| Crystal | System | Theory | Remark | Isotropic ⁷⁵As hyperfine coupling a [MHz] | Axial ⁷⁵As hyperfine coupling b (A∥ = a + 2b) [MHz] |
|---|---|---|---|---|---|
| zincblende gallium monoarsenide | Cr substituting for Ga, charge -1, spin 2, about Cs symmetry, nucleus: As with 3 Ga at 2.41 to 2.43 Å and 1 Cr at 2.51 Å, 2.51 Å from the atom with the most spin | PBEsol on HSE06 geometries | the isotropic part lacks core polarization; in a test radical the isotropic part was over 25% off the all-electron value | -13.0 | -2.44 |